Simulation summary

According to r2SCAN, from the optical spectrum, Y3Cu2Si4 in P-62m has a plasma frequency of the Drude term of 3.38 eV.
According to r2SCAN meta-GGA, half-Heusler LiGaSn in F-43m has a volumetric mass density of 5.12 g/cm³, a cohesion energy of 2.87 eV atom⁻¹ and a total DOS at the Fermi energy of 0.025 per eV per atom.
According to r2SCAN meta-GGA, LiCa2AuP2 in Pnma has a formation energy of -1.07 eV atom⁻¹.
At the r2SCAN meta-GGA level, CdTc2O7S in P3m1 shows a net magnetic moment μ of 0.00 μ_B/atom.